DFT results

When a single gas-phase pair of neutral Ga and Y atoms (lowest potential curve found, separated-atom asymptote set to zero) is calculated with scalar-relativistic CCSD(T) (remark: not checked against measurements), the interaction energy (0.9 Å apart) is 216.0 eV, the interaction energy (1 Å apart) is 140.0 eV, the interaction energy (1.1 Å apart) is 92.46 eV, the interaction energy (1.2 Å apart) is 61.58 eV, the interaction energy (1.3 Å apart) is 41.23 eV and the interaction energy (1.4 Å apart) is 27.75 eV.

We ran HSE06 on r²SCAN geometries on an O atom (bonded to 4 In; 3.88 Å from the defect) at interstitial H (charge -1; as a hydroxyl; nearest metals Ga at 2.5 Å, Zn at 2.7 Å, In at 2.7 Å, Zn at 3.1 Å and In at 3.2 Å) in amorphous InGaZnO_x (In/Ga/Zn molar ratio 4/1/1) (remark: such values missed their lab check; a learned potential made the glass; it may ionize in a larger cell; metals trap two of the electrons, and in HSE06 such forms are almost never as stable as charge +1) and found that its quadrupole coupling C_Q of ¹⁷O is 3.17 MHz.